{"formula": "CaIn3", "sg": "Pm-3m, no. 221", "case": "constrained to the CaPb3 lattice", "xc": "GGA-PBEsol", "bulk modulus [GPa]": 21}
{"formula": "Bi2RuNiO6", "sg": "P4/mmm", "xc": "GGA-PBEsol", "remark": "doubtful", "volume [Å³/atom]": 11.6}
{"formula": "3R-tantalum carbosulfide", "case": "ε_biax = +1% in the (0001) plane", "xc": "LDA", "electronic density of states near the Fermi level (within about 0.2 eV) [states/eV per atom]": 0.290}
{"formula": "ordered Ta0.5Nb0.5", "sg": "P4/nmm, no. 129", "xc": "MS1", "electronic density of states near the Fermi level (within about 0.4 eV) [states/eV per atom]": 1.337, "energy relative to the Fd-3m ordering [meV atom⁻¹]": -4.115}
{"formula": "YCr2Ge2", "sg": "I4/mmm, no. 139", "xc": "PBEsol+DMFT", "maximum long-time d-shell magnetic moment in the paramagnetic phase [Bohr magnetons]": 3.405, "largest instantaneous d-shell magnetic moment [Bohr magnetons]": 3.686}
{"formula": "Zr3NbMn4", "sg": "Pmmm, no. 47", "xc": "r²SCAN", "calculated energy gap [eV]": 0.00}
{"formula": "CuAl3As2S2", "sg": "P-4m2, no. 115", "case": "constrained to the CuAl3As2Se2 lattice", "xc": "PET-OMat-S (machine-learned potential)", "elastic stiffness coefficient c44 [GPa]": 43.64, "Poisson's ratio ν_H in the Hill approximation": 0.203, "longitudinal wave velocity of the polycrystalline aggregate [km/s]": 5.396, "speed of sound (shear waves, polycrystal) [km/s]": 3.292, "Debye temperature Θ_D from the average sound velocity [K]": 381.5}
{"formula": "SnSi2O4", "sg": "Pmc21", "xc": "r²SCAN", "volume [Å³/atom]": 11.5}
{"formula": "VNiSi", "sg": "P63/mmc, no. 194", "xc": "GGA-PBEsol", "electronic density of states near the Fermi level (within about 0.2 eV) [states/eV per atom]": 0.945, "G_Hill [GPa]": 96.30, "VRH-averaged elastic modulus E [GPa]": 252.0, "E − E(Pnma) [meV atom⁻¹]": 85.19, "Poisson's ratio ν_H in the Hill approximation": 0.309, "longitudinal wave velocity of the polycrystalline aggregate [km/s]": 7.310}
{"formula": "AgNCO", "sg": "P21/m, no. 11", "case": "at a pressure of 1.5 GPa", "xc": "GW (G0W0@PBE)", "calculated smallest valence-to-conduction band gap at the same k-point [eV]": 4.960}
{"formula": "AlB2-type TaB2", "sg": "P6/mmm", "case": "+3.6% uniaxial strain along [11-20]", "xc": "r²SCAN", "electronic density of states near the Fermi level (within about 0.2 eV) [states/eV per atom]": 0.317, "average electron speed at the Fermi level [10⁵ m/s]": 8.997, "strain-induced change in total energy [meV atom⁻¹]": 17.05, "stress along the uniaxial loading direction (positive for tension) [GPa]": 16.05}
{"formula": "Ag2ZnSiSe2Te2", "sg": "C2, no. 5", "xc": "GGA-PBEsol", "remark": "doubtful: the gap is so narrow that the bands may be inverted", "m_h* (harmonic average over directions) [m_0]": 0.347}
{"formula": "Fe7Ni2", "sg": "P-3m1", "case": "+3.6% biaxial strain in the (0001) plane, other dimensions held", "xc": "GGA-PBEsol", "mean NN distance [angstrom]": 2.419, "distance from nickel to the closest atom in its first coordination shell [angstrom]": 2.420, "maximum first-shell bond length around nickel [angstrom]": 2.518}
{"formula": "GeAs2S2Te2", "sg": "Pmm2, no. 25", "case": "at a pressure of 0.5 GPa", "xc": "GAM", "remark": "doubtful", "electronic density of states near the Fermi level (within about 0.4 eV) [states/eV per atom]": 0.343}
{"formula": "K3MgZn2Sb3O12", "sg": "C2, no. 5", "xc": "r²SCAN", "remark": "doubtful", "m_h* (harmonic average over directions) [m_0]": 3.999}
{"formula": "In3GaAl2As5P", "sg": "Cm, no. 8", "xc": "LAK", "volume [Å³/atom]": 26.1}
{"formula": "TiMoSe4", "sg": "Cm, no. 8", "xc": "PET-OMat-S (machine-learned potential)", "remark": "doubtful: it includes the strain energy of another functional's geometry", "ΔE_f [eV/atom]": -0.77}
{"formula": "Sr3SnH2", "sg": "Cmcm, no. 63", "xc": "PBEsol+D3(BJ)", "remark": "doubtful: it includes the strain energy of another functional's geometry", "ΔE_f [eV/atom]": -0.66}
{"formula": "LiIrNiGa", "sg": "F-43m, no. 216", "xc": "PBEsol+DMFT", "maximum long-time d-shell magnetic moment in the paramagnetic phase [Bohr magnetons]": 0.088, "largest instantaneous d-shell magnetic moment [Bohr magnetons]": 0.991, "quasi-particle mass in units of the bare band mass": 1.260}
{"formula": "beta-cristobalite silicon dioxide", "sg": "I-42d, no. 122", "case": "+2.4% biaxial strain in (100), no Poisson relaxation", "lab value": "SiO2 (amorphous): electron mass 0.5 m_e (film, tunnelling effective mass, thermally grown thin oxide, Fowler-Nordheim tunnelling)", "xc": "r²SCAN", "electron effective mass m* [m_0]": 0.56}
{"formula": "BaSnCu2P2", "sg": "P-3m1, no. 164", "xc": "WC", "remark": "doubtful: it includes the strain energy of another functional's geometry", "ΔE_f [eV/atom]": -0.39}
{"formula": "Y5ScGa2O2", "sg": "Amm2", "case": "+3% shear strain between [010] and [100]", "xc": "HSE06", "calculated energy gap [eV]": 0.00}
{"formula": "ZrCoSi", "sg": "Pnma, no. 62", "case": "ε_biax = +2.4% in the (010) plane", "xc": "r²SCAN", "volume [Å³/atom]": 15.0}
{"formula": "TiZrCN", "sg": "R3m", "xc": "GGA-PBEsol", "electronic density of states near the Fermi level (within about 0.2 eV) [states/eV per atom]": 0.301, "average electron speed at the Fermi level [10⁵ m/s]": 6.612}